First-principles data

| Compound | Functional | Remark | Energy of the defect at the boundary minus that of the same defect in bulk IrAl [eV] |
|---|---|---|---|
| Al vacancy diffusion along the Σ3(111)[1-10] symmetric tilt grain boundary in CsCl-type IrAl | r2SCAN meta-GGA | not checked against measurements | 1.83 |